{"compound": "ruthenium monoaluminide", "space_group": "Pm-3m", "system": "random distribution of Hf on the Al sublattice, 2.8 defects per 100 lattice sites, i.e. 6% of the Al sublattice, static lattice, directionally averaged", "method": "r2SCAN + Kubo-Greenwood on PBEsol geometries", "residual resistivity [μΩ cm]": 10.7, "residual resistivity per defect concentration [μΩ cm per % of sites]": 3.8}